According to DD-PBE0 on HSE06 geometries, a Se substitutional on O (Se_O) in baddeleyite (ZrO2) (charge -1, spin 1/2, on the O site with 3 Zr at a mean 2.09 Å, about C1 symmetry, nucleus: Zr with 7 O at 2.04 to 2.34 Å and 1 Se at 3.42 Å, 4.03 Å from the atom with the most spin) (remark: not checked against measurements; the sign means little, as η is near 1) has a quadrupole coupling eQVzz/h of ⁹¹Zr of 28.4 MHz.
At the PBEsol on HSE06 geometries level, C on O's site next to F on O's site in HfZrO4 (space group Pc) (polar orthorhombic phase, Hf and Zr in alternate (001) planes, charge -2, spin 1/2, on the O site with 1 Hf and 2 Zr at a mean 2.11 Å and the O site with 2 Hf and 2 Zr at a mean 2.19 Å, about C1 symmetry, nucleus: Zr with 6 O at 2.11 to 2.43 Å and 1 F at 2.14 Å, with the most spin) (remark: not checked against measurements) shows a quadrupole coupling eQVzz/h of ⁹¹Zr of 21.3 MHz.